Computed values

Compound & Symmetry & Method & Remark & Result & measured \\
\hline
α-quartz silicon dioxide & - & LDA & - & calculated Eg 5.60 eV & band gap 9.0 eV (quartz, approximate) \\
Mo2S3Se & Pmm2 & HSE06@PBE & - & calculated smallest direct gap 1.711 eV & - \\
germanium(IV) nitride & I-43d & PBEsol & - & E_f -0.11 eV/atom & Ge3N4 (phase not stated): formation enthalpy -15.7 kcal/mol (298 K) \\
Zr3TiO8 & Amm2 & PBE & doubtful & directionally averaged hole effective mass (harmonic mean) 1.775 m_0 & - \\